DFT results

## amorphous multicomponent oxide with In, Ga and Zn cations in a mole ratio of 2:1:2, O atom (bonded to 1 In and 2 Zn; 2.55 Å from the defect) at interstitial H (charge +1; as a hydroxyl; nearest metals Zn at 2.4 Å, Zn at 2.5 Å, In at 2.8 Å, Ga at 3.0 Å and In at 3.1 Å)
r2SCAN meta-GGA results
remark: such values missed their lab check; a learned potential made the glass; the sign means little, as η is near 1
electric quadrupole coupling constant C_Q of the O-17 nucleus: 3.26 MHz
asymmetry parameter of the nuclear quadrupole interaction: 0.98

## Ce-doped monoclinic HfO<sub>2</sub> (P21/c, 12.5% of cation sites) with the dopants successively filling adjacent cation planes perpendicular to the a axis of the polar phase, no external stress, supercell composition Hf<sub>28</sub>Ce<sub>4</sub>O<sub>64</sub>
DFT (PBEsol) results
pseudocubic lattice parameter, shortest axis: 5.157 Å
intermediate pseudocubic lattice parameter: 5.215 Å
largest of the three pseudocubic cell lengths: 5.311 Å

## initially unpassivated, dimerized germanium (100) in the buckled p(2×2) structure, after adsorbing 6.3 oxygen atoms per nm², removal of one surface atom as GeO(g), simulation cell with a 1.28 nm² cross-section parallel to the surface
r2SCAN+rVV10 results
remark: not checked against measurements; a rebuilt layer, which a real surface needn't reach; an upper bound
minimum removal energy over the sites sampled, any ligands coming from the surface: 3.20 eV

## gaseous Mn(OH)2, name: dihydroxomanganese
ωB97X-D3(BJ) results
charge on the Mn atom from Hirshfeld population analysis (HPA): 0.60 e
Hirshfeld partial charge of each hydroxide ligand: -0.30 e
Hirshfeld spin population on the Mn atom: 4.74
spin population of each hydroxido ligand (Hirshfeld): 0.13

## monoclinic ZrO2(010) between TiN(001) electrodes with 5.5 more O per nm², Ti atom (bonded to 1 O at 1.85 Å and 5 N at 2.11 to 2.34 Å; 2.0 Å from the defect's centre; in the electrode's outer plane) at an O vacancy (2.0 Å into the monoclinic ZrO2(010) from the electrode's outer plane) in a stack
r2SCAN meta-GGA results
remark: one small model of the interface; includes a wider rearrangement of the stack; atoms move off their sites; the defect has rebonded away from its first site
Bader charge on Ti in the ground state: 2.06 e

## bare (111)-oriented copper surface, Cl atom (bonded to 3 Cu of the surface; one of 2 alike) of reacted CCl4 (split into CCl2 (on Cu) and 2 × Cl (on Cu)), areal coverage of 1.14 per square nanometer
r2SCAN+rVV10 results
remark: other products may be lower
shortest adsorbate–surface Cl–Cu distance: 2.34 Å
longest Cl–Cu bond length to the surface: 2.39 Å
vertical offset Δz from the highest non-H atom of the pre-adsorption surface: 1.9 Å

## a free-standing (010) film of 6 cation layers cut from non-polar orthorhombic (Pbcn) Hf0.5Zr0.5O2, indexed on a 4.9 × 5.7 × 5.2 Å cell, Hf and Zr in alternate planes, bare
one-shot HSE06 on r2SCAN+rVV10 orbitals and geometries results
remark: not checked against measurements; the k-mesh can miss a band edge
EA (bulk band edge, higher-vacuum-level surface): 2.37 eV
χ (bulk CBM, lower-E<sub>vac</sub> side): 2.05 eV

## cubic C (No. 227), interstitial B diffusion, path: the lowest for long-range travel, charge -1
r2SCAN meta-GGA results
remark: this method missed its lab check
lowest eigenvalue of the saddle-point elastic dipole tensor relative to the orientation-averaged ground state (positive for lattice expansion): -29.6 eV
ΔP<sub>2</sub> (ΔP<sub>1</sub> ≤ ΔP<sub>2</sub> ≤ ΔP<sub>3</sub>), principal values of the saddle-point elastic dipole minus the orientation-averaged ground-state dipole, positive = expansive: 4.9 eV
largest principal value of the saddle-point elastic dipole tensor relative to the orientationally averaged ground-state dipole tensor (positive for lattice expansion): 19.3 eV